{"compound": "conversion of adsorbed MoO(OH)Br2 and adsorbed hydrogen into adsorbed MoOBr2 and adsorbed H2O on Mo(321)", "method": "r²SCAN+rVV10//rev-vdW-DF2", "remark": "the same calculation in rev-vdW-DF2 missed its lab check; only an estimate, as no saddle converged; further bonds break past the saddle; the top lies below the separated reactants or products", "activation energy Ea (reference: reactants adsorbed separately) [eV]": 1.32}
{"compound": "reaction Ru(dmpd)* + O* → Ru(CH3C(CH2)CHC(CH2)CH2)* + OH* on Ru(10-15)", "system": "dmpd: 2,4-dimethylpentadienyl", "method": "rev-vdW-DF2", "remark": "this method missed its lab check", "activation energy Ea (reference: reactants adsorbed separately) [eV]": 1.74}